Q: What does r2SCAN+rVV10 give for CO2 adsorbed on hydroxylated wurtzite ZnO(10-10), with 3.0 terminal OH, 3.0 bridging OH and 3.0 H2O per nm² (coverage 0.75 per nm², intact) (remark: not checked against measurements; at best metastable, as a reacted form is lower in r2SCAN+rVV10)?
A: The adsorption energy (negative if bound) is -0.39 eV.

Q: What does optB88-vdW//rev-vdW-DF2 give for CH3-precovered Mo(321) (7.2 CH3 per nm²) with adsorbed MoO2Cl2 (1.11 nm² cell) (remark: the same calculation in rev-vdW-DF2 missed its lab check on clean surfaces; the layer rearranges into a higher form than its reference, and a lower one may exist; the search may have missed a lower arrangement of the layer)?
A: The adsorption energy E_ads (negative = bound) is -3.72 eV.

Task: estimate the HSE06-D3//r2SCAN+rVV10 result for SiF4 adsorbed on bare Ge(100), with buckled dimers (p(2×2)) (coverage 0.78 per nm², intact) (remark: the same calculation in r2SCAN+rVV10 missed its lab check).
Answer: adsorption energy (negative if bound) -0.36 eV

Task: estimate the r2SCAN+rVV10 result for GeH4 on the 2×1 reconstructed Si(100) surface terminated by one F per dimer atom (coverage 0.85 per nm², intact) (remark: not checked against measurements).
Answer: adsorption energy (negative if bound) -0.24 eV

Task: estimate the rev-vdW-DF2//r2SCAN+rVV10 result for OH adsorbed on hydroxylated monoclinic HfO2(-111), with 2.3 terminal OH, 2.3 bridging OH and 2.3 H2O per nm² (coverage 0.76 per nm², intact) (remark: not checked against measurements).
Answer: adsorption energy (negative if bound) -1.54 eV

Q: What does RPBE-D3//r2SCAN+rVV10 give for Al(iPr)3 adsorbed on hydroxylated α-Al2O3(0001), with 15.3 bridging OH per nm² (coverage 0.73 per nm², intact) (remark: not checked against measurements)?
A: The adsorption energy (negative if bound) is -1.50 eV.

Task: estimate the vdW-DF2 result for AlMe3 adsorbed on bare CoSi2(111), ending in a Si-Co-Si trilayer (coverage 0.91 per nm², intact) (remark: not checked against measurements; counts from the monomer, though the vapour can be largely dimers; at best metastable, as a reacted form is lower in r2SCAN+rVV10).
Answer: adsorption energy (negative if bound) 0.09 eV

Q: What does vdW-DF2 give for SiMe3F adsorbed on TiN(111), with a full layer of NH in the places of the next N (coverage 1.08 per nm², intact) (remark: not checked against measurements; an idealized termination)?
A: The adsorption energy (negative if bound) is -0.40 eV.

Task: estimate the rev-vdW-DF2//r2SCAN+rVV10 result for trimethylsiloxy-functionalized α-cristobalite SiO2(101) (2.4 OSiMe3 and 2.4 OH per nm²) with adsorbed NH (coverage 0.61 per nm², intact) (remark: not checked against measurements; one of several forms of this termination; at best metastable, as a reacted form is lower in r2SCAN+rVV10).
Answer: adsorption energy (negative if bound) -0.41 eV

Task: estimate the RPBE-D3//r2SCAN+rVV10 result for SiMe3(NEt2) adsorbed on hydroxylated monoclinic ZrO2(-111), with 4.5 bridging OH per nm² (coverage 0.75 per nm², intact) (remark: not checked against measurements).
Answer: adsorption energy (negative if bound) -0.96 eV

Q: What does rev-vdW-DF2 give for CO adsorbed on Rh(211) precovered with 5.6 CO per nm² (1.07 nm² cell) (remark: this method missed its lab check on clean surfaces)?
A: The adsorption energy E_ads (negative = bound) is -1.91 eV and the coverage-induced change in adsorption energy from the clean surface (positive if weaker) is 0.26 eV.

Q: What does ωB97M-V//r2SCAN+rVV10 give for SiMe2(NMe2)2 adsorbed on β-Si3N4(0001) with 6.0 OH and 6.0 NH per nm² (coverage 0.67 per nm², intact) (remark: not checked against measurements; the surface is metastable, as it has a lower form)?
A: The adsorption energy (negative if bound) is -0.95 eV.

Q: What does RPBE//rev-vdW-DF2 give for cyclo[CH2CH2CH2CHCH] adsorbed on Si/Ti-terminated C54-TiSi2(131) (axes a < b < c) (remark: the same calculation in rev-vdW-DF2 missed its lab check)?
A: The adsorption energy E_ads (negative = bound) is -0.19 eV and the reaction energy of formation from gaseous CH4 and gaseous H2 is 5.18 eV.

Task: estimate the optB88-vdW//rev-vdW-DF2 result for AlH2Cl adsorbed on Ir(111) (remark: the same calculation in rev-vdW-DF2 missed its lab check; a bond is so stretched that an adsorbate may be little more than its pieces).
Answer: adsorption energy E_ads (negative = bound) -3.97 eV and formation energy E_f with respect to solid aluminum and gaseous HCl and H2 -4.36 eV

Q: What does optB88-vdW//rev-vdW-DF2 give for Mo(PF3)6 adsorbate on the silicon-terminated (112) face of tetragonal-phase MoSi2 (remark: the same calculation in rev-vdW-DF2 missed its lab check)?
A: The adsorption energy E_ads (negative = bound) is -0.73 eV and the energy of formation from Mo(s), HF(g), PH3(g) and H2(g) is -13.13 eV.

Q: What does rev-vdW-DF2//r2SCAN+rVV10 give for N2H4 on rutile TiO2(110) with a chlorinated surface of 2.6 terminal and 2.6 bridging Cl per nm² (coverage 0.87 per nm², intact) (remark: not checked against measurements; depends on the slab's thickness)?
A: The adsorption energy (negative if bound) is -2.02 eV.

Task: estimate the r2SCAN+rVV10//rev-vdW-DF2 result for Al(CH3)3 adsorbed on Al/Ni-terminated NiAl(110) precovered with 22.4 Ni per nm² (0.94 nm² cell) (remark: the same calculation in rev-vdW-DF2 missed its lab check on clean surfaces; the surface itself rearranges; may include the slab's own magnetism; the program warned about an electronic state; the layer rearranges into a higher form than its reference, and a lower one may exist; an adsorbed state may be short-lived).
Answer: adsorption energy E_ads (negative = bound) -2.59 eV and coverage-induced change in adsorption energy from the clean surface (positive if weaker) -1.51 eV

Q: What does r2SCAN+rVV10 give for CH4 adsorbed on bare θ-TaN(0001), ending in Ta (coverage 1.12 per nm², intact) (remark: this method missed its lab check; the surface is metastable, as it has a lower form)?
A: The adsorption energy (negative if bound) is -0.13 eV.

Q: What does rev-vdW-DF2 give for C2H4 adsorbed on Ru(0001), with a full layer of H in fcc hollows (coverage 0.99 per nm², intact) (remark: not checked against measurements)?
A: The adsorption energy (negative if bound) is -0.19 eV.

Task: estimate the r2SCAN+rVV10//rev-vdW-DF2 result for SiI3OC(CH3)(CHC(CH3)(O)) adsorbed on Ni/Si-terminated NiSi(111) (remark: the same calculation in rev-vdW-DF2 missed its lab check; a lower, chelated state may have been missed).
Answer: adsorption energy E_ads (negative = bound) -2.71 eV and formation energy relative to CH4(g), H2O(g), SiH4(g), HI(g) and H2(g) 0.78 eV

Task: estimate the vdW-DF2 result for HfCp(NMe2)3 adsorbed on bare Ta(110) (coverage 0.81 per nm², intact) (remark: the same calculation in r2SCAN+rVV10 missed its lab check).
Answer: adsorption energy (negative if bound) -1.23 eV

Q: What does RPBE-D3//r2SCAN+rVV10 give for CF2 adsorbed on Si0.5Ge0.5(100)-(2×1), with one Cl on each dimer atom (coverage 0.82 per nm², intact) (remark: not checked against measurements; one random arrangement of the alloy; at best metastable, as a reacted form is lower in r2SCAN+rVV10)?
A: The adsorption energy (negative if bound) is -0.01 eV.

Task: estimate the ωB97M-V//r2SCAN+rVV10 result for ZrCp(NMe2)3 adsorbed on bare Cu2O(111) (coverage 0.81 per nm², intact) (remark: not checked against measurements; partly dissociated, with a bond stretched by over 18%; distant slab atoms move, so it may depend on the cell's size; the surface is metastable, as it has a lower form).
Answer: adsorption energy (negative if bound) -3.36 eV